{"compound": "(120) Zn2InPN4 surface", "space_group": "Pmn2_1, orthorhombic", "system": "Zn-terminated, with N, In (out of InN), N (out of InN) and ZnPN2 beneath", "method": "r2SCAN meta-GGA", "surface energy per unit area [J/m²]": 1.42}
{"compound": "(001) Y2Al surface", "space_group": "Pnma, orthorhombic", "system": "Y-terminated, with Al beneath", "method": "r2SCAN meta-GGA", "surface energy per unit area [J/m²]": 1.24}